Calculated properties

| Crystal | Symmetry | Method | Remark | Enthalpy of mixing ΔH_mix from the C222 end members Ag2In3Sn3 and Ag2Ga3Sn3 [meV atom⁻¹] |
|---|---|---|---|---|
| Ag2Ga2InSn3 | No. 21 | r²SCAN | doubtful: the cell and its end members may not have kept one structure | -1.772 |